Formula  Symmetry  Method  Remark  E_mix (ref. ZnCl2 and MgCl2, both Pna21) [meV per atom]
ZnMgCl4  Pc  HSEsol  doubtful: it includes the strain energy of another functional's geometry  0.759